Simulation summary

r2SCAN+rVV10 shifted to the HSE06 gap run on C13H8Br2O (Ccc2) finished: refractive index n (λ → ∞) = 1.88, ion-clamped dielectric constant = 3.53, refractive index at a wavelength of 589 nm = 1.95, zero-frequency electronic birefringence Δn(0) = 0.482, birefringence at 589 nm = 0.577, Abbe's number = 15
r2SCAN with spin–orbit coupling run on strontium calcium hydride (SrCaH4) (Pnma) finished: hole-band spin splitting = 0.00 meV, VB spin-splitting coefficient α = 0.00 eV Å, conduction-band spin splitting = 0.00 meV, CB spin-splitting coefficient α = 0.00 eV Å
r2SCAN run on Sc3Rh2Pt (P4/mmm) (remark: metallic, and in good metals electrons carry most of the heat) finished: electronic thermal conductivity at 300 K from the Wiedemann–Franz law (PBEsol) = 84 W m-1 K-1, B/G = 6.20, speed of sound (longitudinal) = 4.56 km/s, transverse sound velocity = 1.66 km/s, Debye velocity = 1.89 km/s, Debye temperature θD = 219 K, κL,min = 0.66 W m-1 K-1
r2SCAN+rVV10 run on Sb11S18 (P1) finished: C45 = 1.4 GPa, C46 = 1.0 GPa, C56 = -1.6 GPa
r2SCAN run on barium indium germanide (Ba3In4Ge4) (Immm) finished: interband contribution to ε2 at 3 eV = 17, interband contribution to ε2 at 5 eV = 5.1
r2SCAN+rVV10 run on C14H13AgClN5O4 (P2_1/m) finished: average net Bader charge per Ag atom = 0.62 e, average net Bader charge per C atom = 0.31 e, average net Bader charge per O atom = -1.05 e, average net Bader charge per N atom = -1.11 e, average net Bader charge per H atom = 0.11 e, average net Bader charge per Cl atom = 3.27 e
HSE06 run on CrP5O15 (P2_1/m) finished: calculated band gap = 1.5 eV
r2SCAN run on hydrogen hexatitanate (Ti6O11(OH)2) (C2/m) finished: shortest O–H bond length = 0.97 angstrom, shortest Ti–O bond length = 1.75 angstrom
r2SCAN run on Mg-Pd-Au compound MgPd5Au2 (I4/mmm) finished: L* value = 81, redness (a*) = 2, b* = 7, chroma (C*ab) = 7
r2SCAN run on Sr-Pt-Ga compound Sr3Pt4Ga2 (C2/m) finished: mean atomic volume = 23 Å³ per atom
r2SCAN run on titanium manganese boride (Ti3MnB4) (Pmmm) finished: Fermi-level density of states = 0.25 per eV per atom
r2SCAN run on Nb-Au compound Nb2Au (P4/nmm) finished: resistivity × MFP, worst axis = 12.8 ×10⁻¹⁶ Ω m²